Calculated properties

bare RuAl(110), Ru atom (in O3Ru; bonded to 3 O, and to 2 Ru of the surface) of reacted RuO4 (split into O2Ru (on Al and Ru) and 2 × O (on Al and Ru)), coverage 1.00 per nm² by r²SCAN ΔSCF on r²SCAN+rVV10 geometries (remark: not checked against measurements; other products may be lower; less sure for a transition metal in a compound) => work-function-corrected Ru 3d5/2 binding energy shift vs. Ru with 4 bonded O neighbours in RuO4 vapour (Φ of the adsorbate-free surface added) -9.96 eV, initial-state Ru 3d5/2 binding energy shift (vs. Ru bound to 4 O in gaseous RuO4, work function of the adsorbate-free surface added) -5.72 eV, screening contribution to the Ru 3d5/2 binding energy shift with respect to Ru bound to 4 O in gaseous RuO4, with the work function of the adsorbate-free surface added -4.24 eV
boron substituting for aluminum at the 180-degree domain wall on (10-10) in wurtzite AlN, zigzag inversion domain boundary IDB*, -2% biaxial strain in the basal plane, charge state 0, one defect per 92 Å² of wall area, wall kept planar as it moves by HSE06 on r²SCAN+rVV10 geometries (remark: not checked against measurements) => barrier to the wall stepping through the defect in the more favourable direction 3.407 eV, activation energy for the domain wall to step through the defect (harder direction) 3.520 eV, maximum cumulative energy rise as the domain wall passes the defect, easier direction 4.006 eV, E_a for domain-wall motion past the defect (overall, hard direction) 4.006 eV, domain-wall motion barrier without the defect, for the same wall area 3.769 eV
amorphous Al2O3 with 7.2 OH per nm², reaction [C4H7O2]* + MoO2Cl2 → Cl* + [C4H7O2]MoO2Cl* at a full inhibitor layer of butanoic acid (bound by nPrCOOH + OH* → C4H7O2* + H2O; 4.5 per nm²), 1.11 nm² cell, gas at 10 Pa by transition-state theory on rev-vdW-DF2//r²SCAN+rVV10 (remark: not checked against measurements; an unconfirmed saddle; in the adsorbed product the ligand only bridges to the surface; one patch of a glass that a learned potential made; the product can fall back, so it assumes a further step that takes 1 s; the slab has a lower form; with estimated vibrations) => log10 of the net rate per site in s⁻¹ at 250 °C, ignoring competing reactions -20.6, log10 of the net rate per site in s⁻¹ at 400 °C, ignoring competing reactions -19.0, log10 of the net rate per site in s⁻¹ at 550 °C, ignoring competing reactions -18.0
gas-phase oxygen transfer Ir(acac) + N2O → IrO(acac) + N2, acac: acetylacetonate by r²SCAN-D4//ωB97X-D3(BJ) (remark: the same calculation in ωB97M-V missed its lab check on transition metals' reaction enthalpies; strong spin-orbit coupling is left out) => enthalpy change from reactants to products at 298 K -322.3 kJ/mol
α-cristobalite SiO2(101) surface with 4.9 single silanol groups per nm², surface O atom (bonded to Si, and to Si of the adsorbate; 0.1 Å above the adsorbate-free surface's top heavy atom) beside the adsorbed product of the step O-SiH(NMe2)2* + H2O → O-SiH(NMe2)(OH)* + HNMe2 (earlier: SiH(NMe2)3 binds at O-H and loses NMe2 as HNMe2), adsorbed at an areal density of 0.61/nm² by r²SCAN+rVV10 (remark: the product may have lower forms) => O–Si bond length 1.60 angstrom, O(surface)-Si(adsorbate) bond distance 1.62 angstrom
gas-phase dissociative ionization e⁻ + Co(CO)(NO)(NCMe) → Co(CO)(NCMe)⁺ + NO + 2 e⁻, NCMe: acetonitrile by r²SCAN-D4//ωB97X-D3(BJ) (remark: not checked against measurements) => 0 K thermochemical limit for the reaction 8.25 eV
the gas-phase dissociation MoCpF⁻ → MoF + Cp⁻ by ωB97M-V//ωB97X-D3(BJ) (remark: not checked against measurements) => dissociation energy D_0 2.77 eV
SiCl3CH3* dissociation to SiCl2CH3* + Cl* on Si-terminated IrSi(011) (cell axes ordered b < a < c) by RPBE//rev-vdW-DF2 (remark: further bonds break past the saddle; the reactant is unbound in this method, so this means little) => transition-state energy relative to the adsorbed reactant 1.17 eV